DFT results

Q: What does r2SCAN+rVV10 give for the reaction Si-O + HBr → Si-Br + H-O of one molecule with one Si-O bond in fluorinated silicate glass (SiOF) containing 7 at.% F (Si36F8O68 cell) (at one 1.62 Å bond picked for a low transition state, with the attacked Si bonded to 1 F and 3 O, and the leaving O to 2 Si at an angle of 133° to the bond, in the product) (remark: the glass is a bond-switching model)?
A: The distance of the departing oxygen atom from the attacked silicon atom is 3.25 Å, the distance between the attacked Si and the Br of the molecule is 2.18 Å, the Br–H distance (Br from the molecule, H the transferred atom) is 3.34 Å and the O(leaving)–H(transferred) distance is 0.96 Å.

Q: What does r2SCAN+rVV10 give for the reaction Si-O + H2S → Si-SH + H-O of one molecule with one Si-O bond in borophosphosilicate glass with three B and two P to 14 Si (modelled as Si28B6P4O75) (at one 1.6 Å bond picked for a low product, with the attacked Si bonded to 4 O, and the leaving O to 1 B and 1 Si at an angle of 140° to the bond, with the molecule beside it, before it reacts) (remark: the glass is a bond-switching model)?
A: The distance of the departing oxygen atom from the attacked silicon atom is 1.60 Å, the distance between the attacked Si and the S of the molecule is 4.25 Å, the S–H distance (S from the molecule, H the transferred atom) is 1.34 Å and the O(leaving)–H(transferred) distance is 2.91 Å.

Q: What does r2SCAN+rVV10 give for the reaction Si-O + HCl → Si-Cl + H-O of one molecule with one Si-O bond in amorphous SiO2 of low density (at one 1.62 Å bond picked for a low transition state, with the attacked Si bonded to 4 O, and the leaving O to 2 Si at an angle of 123° to the bond, with the molecule beside it, before it reacts) (remark: the glass is a bond-switching model)?
A: The distance of the departing oxygen atom from the attacked silicon atom is 1.62 Å, the distance between the attacked Si and the Cl of the molecule is 3.70 Å, the Cl–H distance (Cl from the molecule, H the transferred atom) is 1.29 Å and the O(leaving)–H(transferred) distance is 4.56 Å.

Q: What does r2SCAN+rVV10 give for the reaction Si-O + CH3OH → Si-OCH3 + H-O of one molecule with one Si-O bond in methylated silica glass (SiCOH) with equal numbers of methyl groups and Si atoms (simulation cell Si22C22O33H66) (with the molecule sitting beside a single 1.63 Å bond picked because its product lies low, unreacted, with 4 O on the attacked Si and 2 Si on the leaving O at 128° to the bond) (remark: the glass is a bond-switching model)?
A: The distance of the departing oxygen atom from the attacked silicon atom is 1.63 Å, the distance between the attacked Si and the O of the molecule is 4.34 Å, the O–H distance (O from the molecule, H the transferred atom) is 0.97 Å and the O(leaving)–H(transferred) distance is 2.96 Å.

Q: What does r2SCAN+rVV10 give for the reaction Si-O + NH3 → Si-NH2 + H-O of one molecule with one Si-O bond in ZrSiO4 with an amorphous structure (initial state, molecule next to a typical 1.68 Å bond, attacked Si [4 O], leaving O [2 Si, 1 Zr, 87° and 123° to the bond]) (remark: a learned potential made the glass; other bonds change too)?
A: The distance of the departing oxygen atom from the attacked silicon atom is 1.68 Å, the distance between the attacked Si and the N of the molecule is 3.47 Å, the N–H distance (N from the molecule, H the transferred atom) is 1.02 Å and the O(leaving)–H(transferred) distance is 3.54 Å.

Q: What does r2SCAN+rVV10 give for the reaction Si-O + H2O → Si-OH + H-O of one molecule with one Si-O bond in TiSi2O6 with an amorphous structure (in the final state of the reaction at Si in 4-fold O coordination, cleaving a typical 1.61 Å bond to O that linked 2 Si at an angle of 155°) (remark: a learned potential made the glass; other bonds change too)?
A: The distance of the departing oxygen atom from the attacked silicon atom is 3.31 Å, the distance between the attacked Si and the O of the molecule is 1.65 Å, the O–H distance (O from the molecule, H the transferred atom) is 3.15 Å and the O(leaving)–H(transferred) distance is 0.97 Å.